Relaxed structures from a DFT study of interstitial H in amorphous In-Ga-Sn oxide (In:Ga:Sn = 1:1:1)

They can include metastable forms and reference structures, such as a clean host or a free molecule. Learned potentials proposed many of the starting structures, and made any amorphous part.

A periodic cell (Ga19HIn19O95Sn19, charge -1), relaxed in r2SCAN:
153
Lattice="12.5492 0 0 0 12.5492 0 0 0 12.5492" pbc="T T T"
In 1.042 4.489 0.117
In 9.409 12.548 0.131
Sn 4.087 5.357 0.35
In 6.345 10.576 0.384
O 2.646 10.724 0.446
O 12.464 9.607 0.491
O 3.109 3.574 0.62
O 12.475 6.434 0.709
O 11.406 0.039 0.881
O 6.026 2.278 0.948
Sn 3.541 8.909 0.935
O 4.839 12.432 0.862
O 9.495 2.075 0.995
O 2.092 1.131 1.159
In 0.051 1.615 1.244
Sn 9.245 8.592 1.211
H 11.818 6.04 1.343
O 4.036 7.041 1.267
O 7.68 12.046 1.286
Ga 6.905 3.844 1.377
Ga 3.089 12.189 1.44
O 8.842 6.735 1.543
Ga 11.658 10.9 1.496
Ga 0.306 8.129 1.585
O 9.893 10.463 1.619
O 10.598 4.726 1.94
O 5.382 4.827 1.875
O 5.049 9.773 1.915
O 0.739 3.571 1.959
Sn 6.071 0.742 2.253
O 1.88 8.775 2.34
In 2.76 2.705 2.572
O 11.277 8.075 2.604
O 7.978 9.27 2.775
Ga 9.472 1.839 2.88
O 7.934 4.176 2.884
Ga 9.044 5.65 2.961
Ga 8.371 11.171 3.05
O 7.544 1.75 3.146
O 11.4 2.048 3.098
O 0.068 11.189 3.069
O 3.057 11.516 3.183
O 4.4 1.473 3.269
Sn 11.872 4.127 3.348
O 9.614 0.016 3.403
O 6.554 11.781 3.529
O 3.049 4.51 3.632
Ga 4.784 5.101 3.598
O 0.366 5.947 3.573
O 1.484 1.509 3.82
Sn 1.642 10.14 3.928
In 5.033 10.505 3.941
O 7.957 6.563 4.252
In 11.482 12.498 4.281
O 5.174 6.689 4.39
O 10.431 5.335 4.457
Sn 11.614 7.252 4.463
Sn 7.386 3.032 4.678
Sn 8.041 8.491 4.655
O 3.411 9.423 4.683
In 3.117 0.517 4.781
O 9.426 2.736 4.773
O 5.736 4.097 4.839
O 0.43 8.764 4.837
O 8.715 10.397 4.892
O 0.157 3.792 5.167
In 1.79 5.254 5.176
O 6.115 9.114 5.194
Ga 0.813 2.126 5.454
O 10.059 8.034 5.491
O 1.61 11.429 5.57
O 2.62 7.111 5.72
Sn 4.39 7.962 5.714
O 4.545 11.983 5.84
In 6.626 5.885 5.867
O 11.219 11.101 5.908
O 12.13 0.928 6.033
O 7.131 1.45 5.956
Ga 9.875 4.277 5.97
O 2.425 1.914 6.246
O 0.127 6.537 6.242
O 7.993 4.378 6.258
Ga 1.243 8.066 6.376
O 7.671 7.733 6.695
Sn 9.354 10.944 6.694
Ga 0.162 11.872 6.916
O 2.724 4.719 6.955
O 5.079 6.571 7.149
O 7.28 11.322 7.066
Sn 5.862 0.309 7.191
In 8.748 1.647 7.252
O 10.339 5.679 7.342
O 4.369 9.192 7.327
In 3.111 10.876 7.376
O 9.993 3.176 7.531
Sn 9.58 7.625 7.503
O 1.361 9.458 7.51
In 6.457 9.481 7.577
O 4.84 1.994 7.763
O 9.689 12.498 7.92
In 2.897 2.919 7.971
O 9.208 9.52 8.041
O 1.679 12.354 8
Ga 3.688 5.831 8.182
Sn 12.347 6.001 8.231
O 11.511 7.898 8.194
O 0.073 4.073 8.326
O 1.738 6.653 8.517
O 11.829 11.071 8.547
O 4.832 11.642 8.481
O 7.186 1.214 8.578
Ga 12.465 9.392 8.681
In 9.164 4.627 8.897
Ga 5.729 3.03 9.044
O 4.259 4.233 9.036
O 9.012 6.775 9.299
O 7.157 4.275 9.386
O 11.911 1.047 9.48
O 6.603 8.922 9.548
O 1.644 2.325 9.632
O 3.837 7.135 9.822
Sn 10.547 12.198 9.768
Sn 12.17 2.946 9.874
Sn 1.654 0.304 9.95
O 2.567 10.813 10.053
O 10.334 3.686 10.334
O 0.563 8.831 10.267
Ga 7.224 0.743 10.382
O 12.436 6.145 10.397
Sn 1.84 7.167 10.472
Ga 5.293 8.02 10.499
In 4.502 11.415 10.541
O 5.932 2.051 10.621
In 8.262 8.162 10.713
O 9.017 0.894 10.751
O 3.419 0.674 10.966
Ga 6.756 5.003 11.064
O 6.463 11.77 11.103
O 6.564 6.818 11.184
O 10.093 11.056 11.253
O 0.461 11.98 11.269
O 5.154 4.345 11.641
Sn 1.276 10.193 11.582
O 2.395 5.624 11.682
Ga 10.976 6.339 11.652
O 4.794 9.396 11.721
O 12.413 2.949 11.948
O 10.083 7.944 11.887
In 4.445 2.157 12.065
O 2.121 8.332 12.117
O 7.853 4.367 12.42
In 9.94 3.919 12.524
O 7.814 9.209 12.465

A periodic cell (Ga19HIn19O95Sn19, charge -1), relaxed in HSE06:
153
Lattice="12.5492 0 0 0 12.5492 0 0 0 12.5492" pbc="T T T"
In 9.421 0.037 0.125
In 1.029 4.495 0.13
Sn 4.069 5.355 0.352
In 6.345 10.59 0.37
O 2.648 10.729 0.449
O 12.482 9.618 0.494
O 3.103 3.576 0.621
O 12.481 6.443 0.732
O 11.408 0.044 0.898
Sn 3.548 8.919 0.912
O 4.848 12.43 0.876
O 9.514 2.095 0.999
O 6.015 2.284 0.951
O 2.085 1.126 1.174
In 0.053 1.618 1.246
O 4.07 7.061 1.201
Sn 9.214 8.6 1.197
O 7.697 12.048 1.269
Ga 6.883 3.855 1.388
H 11.83 6.064 1.369
Ga 3.096 12.192 1.445
Ga 11.657 10.899 1.495
O 8.88 6.751 1.576
Ga 0.314 8.145 1.598
O 9.905 10.434 1.627
O 5.35 4.824 1.876
O 5.054 9.774 1.887
O 0.726 3.572 1.957
O 10.584 4.708 1.983
Sn 6.073 0.748 2.25
O 1.897 8.782 2.329
In 2.758 2.704 2.567
O 11.317 8.067 2.635
O 7.985 9.277 2.781
Ga 9.484 1.846 2.885
O 7.903 4.194 2.892
Ga 9.047 5.643 2.98
Ga 8.371 11.174 3.037
O 7.542 1.753 3.142
O 11.415 2.043 3.103
O 0.066 11.173 3.078
O 3.064 11.508 3.183
O 4.401 1.471 3.251
O 9.616 0.015 3.398
Sn 11.873 4.118 3.365
O 6.547 11.773 3.498
O 3.042 4.494 3.647
Ga 4.775 5.076 3.607
O 0.365 5.927 3.608
O 1.521 1.507 3.818
Sn 1.656 10.134 3.923
In 5.048 10.477 3.908
O 7.96 6.577 4.258
In 11.468 12.465 4.283
O 5.16 6.667 4.394
O 10.44 5.338 4.478
Sn 11.627 7.248 4.475
O 9.421 2.759 4.745
Sn 7.389 3.027 4.677
Sn 8.05 8.495 4.654
O 3.428 9.407 4.653
In 3.142 0.516 4.766
O 5.739 4.08 4.833
O 0.454 8.753 4.832
O 8.708 10.396 4.902
O 0.183 3.77 5.159
In 1.788 5.251 5.187
O 6.118 9.091 5.162
Ga 0.832 2.103 5.44
O 10.067 8.023 5.495
O 1.629 11.402 5.57
O 2.627 7.105 5.741
Sn 4.391 7.959 5.7
In 6.619 5.889 5.847
O 4.555 11.995 5.835
O 11.201 11.102 5.918
O 12.154 0.897 6.002
O 7.145 1.454 5.97
Ga 9.847 4.291 5.973
O 7.974 4.388 6.227
O 2.432 1.883 6.251
O 0.127 6.546 6.264
Ga 1.248 8.066 6.376
O 7.676 7.739 6.688
Sn 9.343 10.934 6.699
Ga 0.165 11.854 6.912
O 2.707 4.713 6.965
O 5.072 6.57 7.133
O 7.265 11.301 7.069
Sn 5.86 0.302 7.19
In 8.729 1.64 7.289
O 4.386 9.21 7.29
In 3.117 10.881 7.342
O 10.33 5.682 7.356
O 9.941 3.187 7.526
Sn 9.581 7.619 7.5
O 1.361 9.451 7.512
In 6.467 9.454 7.568
O 4.864 2.001 7.756
O 9.669 12.486 7.921
In 2.919 2.909 7.951
O 9.209 9.509 8.027
O 1.67 12.315 8.007
Ga 3.684 5.831 8.176
O 11.503 7.899 8.209
Sn 12.344 6.02 8.253
O 0.028 4.101 8.374
O 1.731 6.642 8.542
O 11.812 11.065 8.544
O 4.798 11.669 8.472
O 7.173 1.179 8.582
Ga 12.467 9.393 8.684
In 9.185 4.633 8.925
Ga 5.731 3.04 9.042
O 4.263 4.233 9.018
O 9.002 6.777 9.29
O 7.173 4.266 9.398
O 11.879 1.054 9.479
O 6.599 8.905 9.536
O 1.632 2.296 9.571
O 3.827 7.136 9.823
Sn 10.543 12.2 9.759
Sn 1.676 0.298 9.943
Sn 12.167 2.935 9.886
O 2.577 10.836 10.078
O 10.336 3.67 10.347
O 0.592 8.853 10.261
Ga 7.214 0.745 10.388
O 12.429 6.191 10.412
Sn 1.836 7.174 10.481
Ga 5.283 8.024 10.497
In 4.499 11.435 10.528
O 5.934 2.065 10.619
O 9 0.886 10.747
In 8.241 8.136 10.714
O 3.426 0.698 10.965
Ga 6.744 4.997 11.066
O 6.441 11.779 11.102
O 6.554 6.811 11.166
O 10.112 11.099 11.265
O 0.481 11.989 11.253
O 5.135 4.356 11.641
Sn 1.285 10.207 11.584
O 2.373 5.64 11.71
Ga 10.974 6.342 11.676
O 4.795 9.409 11.706
O 12.47 2.939 11.928
O 10.052 7.936 11.891
In 4.452 2.177 12.059
O 2.132 8.351 12.103
O 7.83 4.377 12.434
In 9.919 3.962 12.543
O 7.794 9.204 12.455

A periodic cell (Ga19HIn19O95Sn19, charge -1), relaxed in r2SCAN:
153
Lattice="12.5492 0 0 0 12.5492 0 0 0 12.5492" pbc="T T T"
In 0.41 4.811 0.1
O 0.185 6.9 0.295
O 2.654 10.682 0.344
Sn 4.071 5.092 0.357
In 9.385 0.083 0.546
O 0.007 9.565 0.502
In 6.352 10.522 0.487
O 3.459 3.232 0.646
Sn 3.52 8.813 0.81
O 6.246 2.18 0.99
O 4.011 6.927 0.955
O 4.778 12.528 0.961
O 2.034 1.032 1.075
O 9.271 2.084 1.12
O 11.108 4.744 1.226
In 0.096 1.739 1.271
Sn 9.245 8.612 1.309
Ga 11.597 10.917 1.296
Ga 7.046 3.777 1.39
Ga 3.023 12.121 1.428
O 7.603 12.012 1.455
O 11.396 0.194 1.551
O 8.901 6.729 1.579
Ga 0.32 8.066 1.689
O 0.918 3.661 1.835
O 5.524 4.805 1.877
O 4.957 9.727 1.878
O 9.909 10.44 1.931
O 1.968 8.693 2.284
Sn 6.048 0.778 2.42
In 2.774 2.66 2.519
O 11.252 8.087 2.586
O 8.284 4.064 2.739
O 7.839 9.243 2.775
Ga 9.383 2.072 3.039
O 11.283 2.414 2.984
Ga 8.875 5.745 3.045
O 0.111 10.999 2.954
Sn 11.915 4.316 3.092
Ga 8.34 11.188 3.133
O 3.063 11.484 3.168
O 4.372 1.505 3.371
O 7.434 1.838 3.395
O 0.423 6.073 3.436
O 9.494 0.174 3.521
O 3.104 4.48 3.577
Ga 4.85 5.024 3.581
O 1.422 1.473 3.694
O 6.481 11.787 3.656
Sn 1.645 10.09 3.866
In 4.985 10.46 3.91
In 11.455 12.329 4.047
O 10.431 5.376 4.199
O 7.793 6.575 4.256
O 5.091 6.631 4.392
Sn 11.589 7.251 4.404
Sn 7.976 8.516 4.66
O 3.372 9.404 4.713
In 3.06 0.499 4.779
O 0.434 8.72 4.796
O 8.737 10.39 4.828
O 9.417 2.805 4.89
O 5.821 4.101 4.876
O 0.162 3.876 4.983
Sn 7.379 2.922 5.058
In 1.821 5.242 5.09
O 6.046 9.078 5.166
Ga 0.696 2.161 5.264
O 9.99 7.936 5.386
O 1.619 11.385 5.51
Sn 4.352 7.919 5.71
O 12.057 0.903 5.818
O 2.584 7.078 5.771
O 11.295 11.028 5.791
In 6.591 5.886 5.906
O 4.487 12.047 5.919
Ga 9.904 4.219 6.026
O 2.274 1.9 6.171
O 0.117 6.507 6.22
O 7.244 1.45 6.312
O 8.028 4.48 6.396
Ga 1.195 8.065 6.357
Sn 9.336 11.243 6.524
O 7.619 7.715 6.662
Ga 0.14 11.891 6.762
O 2.717 4.62 6.864
O 7.155 11.252 6.94
O 5.037 6.521 7.16
In 3.117 10.844 7.237
Sn 5.909 0.269 7.337
O 10.367 5.649 7.27
O 4.324 9.131 7.325
Sn 9.568 7.629 7.392
In 6.425 9.453 7.543
In 9.169 1.232 7.564
O 9.916 3.129 7.636
O 1.305 9.398 7.566
O 9.217 9.579 7.613
O 4.887 1.96 7.945
In 2.832 2.817 7.909
O 1.643 12.269 7.908
Ga 3.646 5.726 8.098
O 11.49 7.893 8.144
Sn 12.356 6.005 8.223
O 0.023 4.085 8.445
O 11.678 11.166 8.499
O 4.766 11.563 8.506
O 1.83 6.541 8.555
Ga 12.325 9.471 8.61
O 7.448 0.745 8.725
In 9.028 4.694 8.813
H 9.349 10.109 8.974
O 4.033 4.151 9.085
O 8.989 6.881 9.189
O 11.025 1.097 9.282
Ga 5.588 3.118 9.277
O 7.063 4.333 9.416
O 1.349 2.101 9.456
O 6.579 8.985 9.53
Sn 1.807 0.195 9.846
Sn 11.908 2.807 9.798
O 4.013 6.916 9.882
O 9.409 10.321 9.954
O 2.481 10.733 10.015
Sn 10.716 11.886 10.273
O 10.247 3.937 10.388
O 12.51 6.297 10.362
O 12.52 9.066 10.402
Ga 7.286 0.569 10.518
Sn 2.096 6.811 10.535
Ga 5.407 7.94 10.514
In 4.508 11.189 10.516
O 6.035 1.967 10.667
In 8.391 8.424 10.656
O 3.487 0.542 10.88
O 0.339 12.022 11.017
O 9.039 0.553 11.069
Ga 6.847 5.127 11.119
O 6.797 6.931 11.195
O 6.343 11.734 11.286
Ga 11.742 7.667 11.445
O 5.246 4.404 11.538
Sn 1.224 10.196 11.528
O 2.223 8.389 11.735
O 4.833 9.321 11.708
O 2.283 5.268 11.783
O 12.191 2.9 11.877
O 10.073 8.014 11.955
O 10.656 11.254 12.134
In 4.621 1.813 12.177
O 7.938 4.387 12.408
In 9.892 3.661 12.461
O 7.891 9.286 12.522

A periodic cell (Ga19HIn19O95Sn19, charge -1), relaxed in HSE06:
153
Lattice="12.5492 0 0 0 12.5492 0 0 0 12.5492" pbc="T T T"
In 0.422 4.824 0.172
Sn 4.058 5.095 0.333
O 0.167 6.908 0.306
O 2.655 10.68 0.331
In 6.37 10.535 0.437
In 9.38 0.143 0.505
O 0.004 9.598 0.487
O 3.461 3.236 0.639
Sn 3.519 8.819 0.763
O 4.003 6.94 0.878
O 4.794 12.528 0.947
O 6.229 2.194 1.014
O 2.05 1.031 1.093
O 9.284 2.116 1.17
In 0.123 1.732 1.312
O 11.116 4.726 1.28
Sn 9.229 8.589 1.304
Ga 11.571 10.939 1.267
Ga 6.998 3.801 1.425
O 7.636 12.005 1.428
Ga 3.039 12.117 1.417
O 11.392 0.209 1.504
O 8.948 6.71 1.617
Ga 0.313 8.112 1.669
O 4.975 9.714 1.806
O 0.92 3.658 1.875
O 5.465 4.825 1.868
O 9.92 10.391 1.919
O 1.972 8.708 2.25
Sn 6.062 0.759 2.406
In 2.801 2.667 2.521
O 11.28 8.075 2.605
O 7.858 9.231 2.79
O 8.105 4.108 2.877
O 0.122 10.995 2.945
O 11.313 2.392 3.01
Ga 9.445 1.962 3.085
Sn 11.915 4.291 3.141
Ga 8.847 5.748 3.094
Ga 8.357 11.152 3.105
O 3.082 11.469 3.153
O 4.395 1.492 3.351
O 7.488 1.756 3.378
O 9.55 0.1 3.529
O 0.408 6.034 3.497
O 3.08 4.481 3.592
Ga 4.814 5.042 3.579
O 6.473 11.74 3.597
O 1.478 1.476 3.697
In 5.008 10.385 3.821
Sn 1.664 10.082 3.851
In 11.473 12.224 4.102
O 10.414 5.349 4.217
O 7.77 6.624 4.263
O 5.069 6.645 4.386
Sn 11.594 7.247 4.41
O 3.395 9.369 4.639
Sn 7.982 8.535 4.687
In 3.09 0.491 4.76
O 0.454 8.71 4.78
O 8.744 10.392 4.837
O 9.418 2.76 4.898
Sn 7.37 2.975 4.933
O 5.77 4.102 4.857
O 0.18 3.841 5.006
In 1.81 5.237 5.112
O 6.044 9.075 5.157
Ga 0.726 2.13 5.263
O 9.996 7.913 5.395
O 1.645 11.354 5.509
Sn 4.337 7.925 5.701
O 12.099 0.852 5.791
O 2.576 7.08 5.793
O 11.302 10.993 5.845
In 6.567 5.901 5.88
O 4.478 12.077 5.943
Ga 9.862 4.222 6.028
O 7.162 1.521 6.242
O 2.295 1.869 6.18
O 0.106 6.518 6.245
O 8.001 4.492 6.262
Ga 1.184 8.074 6.359
Sn 9.335 11.231 6.541
O 7.619 7.733 6.669
Ga 0.159 11.87 6.785
O 2.7 4.612 6.876
O 7.149 11.261 6.944
O 5.024 6.531 7.137
In 3.123 10.871 7.243
Sn 5.892 0.285 7.309
O 10.34 5.641 7.286
O 4.31 9.155 7.289
In 9.034 1.279 7.384
Sn 9.558 7.62 7.4
In 6.4 9.474 7.537
O 9.82 3.132 7.629
O 1.272 9.401 7.571
O 9.241 9.576 7.618
In 2.875 2.81 7.895
O 1.641 12.258 7.927
O 4.888 1.952 7.973
Ga 3.642 5.729 8.089
Sn 12.355 6.017 8.238
O 11.472 7.883 8.16
O 12.494 4.105 8.5
O 11.668 11.173 8.52
O 4.779 11.562 8.498
O 1.827 6.52 8.569
Ga 12.296 9.47 8.617
O 7.419 0.783 8.676
In 9.091 4.687 8.886
H 9.35 10.121 8.986
O 4.075 4.163 9.054
O 9 6.88 9.202
Ga 5.614 3.125 9.279
O 11.144 1.113 9.381
O 1.401 2.12 9.455
O 7.114 4.319 9.451
O 6.587 8.956 9.502
Sn 1.801 0.21 9.856
Sn 11.969 2.817 9.884
O 4 6.923 9.879
O 9.403 10.338 9.957
O 2.484 10.753 10.015
Sn 10.715 11.91 10.264
O 12.522 6.341 10.357
O 12.498 9.094 10.411
Ga 7.279 0.576 10.469
O 10.273 3.926 10.462
Sn 2.091 6.807 10.535
Ga 5.406 7.937 10.499
In 4.499 11.209 10.501
O 6.035 1.969 10.674
In 8.389 8.422 10.651
O 3.484 0.545 10.886
O 9.021 0.569 11.035
O 0.363 12.02 11.031
Ga 6.855 5.126 11.139
O 6.795 6.929 11.18
O 6.345 11.735 11.247
Ga 11.742 7.685 11.448
O 5.248 4.414 11.536
Sn 1.227 10.207 11.513
O 2.203 8.394 11.713
O 4.824 9.334 11.665
O 2.266 5.282 11.796
O 12.262 2.933 11.922
O 10.068 8.015 11.96
O 10.629 11.292 12.117
In 4.623 1.814 12.179
In 9.882 3.7 12.516
O 7.926 4.407 12.468
O 7.873 9.249 12.524

A periodic cell (Ga19In19O95Sn19), relaxed in r2SCAN:
152
Lattice="12.5492 0 0 0 12.5492 0 0 0 12.5492" pbc="T T T"
In 0.385 4.818 0.164
O 0.11 6.906 0.306
Sn 4.034 5.11 0.361
O 2.609 10.699 0.386
O 12.499 9.637 0.527
In 6.335 10.503 0.48
In 9.339 12.471 0.464
O 3.432 3.239 0.656
O 11.449 0.01 0.75
Sn 3.497 8.839 0.839
O 4.773 12.541 0.943
O 6.256 2.204 1.007
O 3.967 6.948 0.969
O 1.965 1.02 1.133
O 9.337 1.979 1.084
In 0.01 1.675 1.201
O 11.057 4.655 1.284
Sn 9.25 8.593 1.262
Ga 6.992 3.832 1.394
Ga 3.025 12.148 1.436
Ga 11.668 10.91 1.531
O 7.572 11.986 1.452
O 8.954 6.712 1.603
Ga 0.291 8.085 1.674
O 9.893 10.505 1.673
O 0.874 3.614 1.85
O 5.474 4.838 1.882
O 4.947 9.738 1.904
O 1.907 8.757 2.305
Sn 6.041 0.771 2.401
In 2.727 2.65 2.522
O 11.241 8.193 2.608
O 8.173 4.062 2.811
O 7.946 9.282 2.792
Ga 9.404 1.971 2.984
O 11.339 2.231 2.964
Sn 11.896 4.229 3.122
Ga 8.846 5.733 3.066
O 0.074 11.216 3.072
Ga 8.302 11.193 3.172
O 3.047 11.507 3.184
O 9.618 0.072 3.337
O 4.377 1.512 3.353
O 7.506 1.727 3.375
O 0.364 6.05 3.424
O 3.051 4.482 3.586
Ga 4.798 5.021 3.592
O 6.481 11.786 3.663
O 1.451 1.495 3.793
Sn 1.633 10.145 3.904
In 4.969 10.48 3.939
O 10.407 5.33 4.217
O 7.77 6.616 4.239
In 11.401 12.4 4.322
O 5.056 6.627 4.405
Sn 11.577 7.258 4.399
Sn 7.995 8.538 4.682
O 3.353 9.434 4.746
In 3.091 0.539 4.804
O 9.467 2.738 4.842
O 5.793 4.081 4.848
O 0.409 8.764 4.787
Sn 7.405 2.952 4.94
O 8.754 10.423 4.895
O 0.129 3.863 5.013
In 1.798 5.269 5.106
O 6.049 9.082 5.155
Ga 0.739 2.178 5.364
O 9.994 7.953 5.406
O 1.612 11.42 5.552
Sn 4.347 7.936 5.721
O 2.567 7.113 5.778
In 6.572 5.885 5.876
O 11.29 11.033 5.922
O 4.507 12.05 5.913
O 12.081 0.952 5.987
Ga 9.916 4.234 5.971
O 7.225 1.49 6.245
O 2.314 1.903 6.248
O 0.111 6.54 6.198
O 8.044 4.488 6.257
Ga 1.181 8.114 6.352
O 7.619 7.718 6.664
Sn 9.302 11.173 6.691
O 2.71 4.657 6.883
Ga 0.173 11.893 6.867
O 7.142 11.25 6.977
O 5.046 6.544 7.167
In 3.137 10.865 7.249
Sn 5.918 0.297 7.324
O 10.368 5.668 7.27
O 4.339 9.153 7.339
In 9.129 1.287 7.402
Sn 9.557 7.646 7.426
O 9.893 3.162 7.578
O 1.276 9.44 7.575
In 6.448 9.427 7.569
O 9.15 9.558 7.825
O 4.912 1.984 7.943
In 2.869 2.865 7.948
O 1.678 12.284 7.964
Ga 3.651 5.763 8.116
Sn 12.359 6.024 8.2
O 11.488 7.903 8.15
O 0.057 4.103 8.394
O 11.691 11.181 8.512
O 4.748 11.626 8.521
O 1.821 6.58 8.565
Ga 12.305 9.469 8.644
O 7.48 0.792 8.685
In 9.064 4.694 8.817
O 4.088 4.189 9.091
O 11.15 1.217 9.185
O 8.979 6.859 9.204
Ga 5.637 3.126 9.254
O 7.095 4.343 9.421
O 1.418 2.152 9.517
O 6.549 9.009 9.569
Sn 11.993 2.894 9.816
Sn 1.847 0.233 9.888
O 3.987 6.937 9.913
O 2.483 10.777 10.089
Sn 10.84 12.079 10.16
O 9.573 10.342 10.27
O 10.276 3.945 10.389
O 12.491 6.275 10.351
O 12.542 9.034 10.42
Ga 7.336 0.582 10.473
Ga 5.383 7.953 10.55
In 4.542 11.231 10.529
Sn 2.064 6.837 10.551
In 8.37 8.414 10.617
O 6.089 1.978 10.657
O 3.516 0.573 10.929
O 9.135 0.58 11.02
O 0.287 12.033 10.974
Ga 6.842 5.122 11.125
O 6.768 6.923 11.198
O 6.417 11.743 11.27
Ga 11.696 7.629 11.405
O 5.253 4.378 11.59
Sn 1.197 10.209 11.556
O 10.27 10.761 11.579
O 4.81 9.356 11.73
O 2.245 5.292 11.806
O 2.184 8.399 11.786
O 12.21 2.93 11.881
O 10.03 7.943 11.928
In 4.662 1.888 12.166
In 9.871 3.602 12.443
O 7.939 4.392 12.431
O 7.851 9.237 12.515
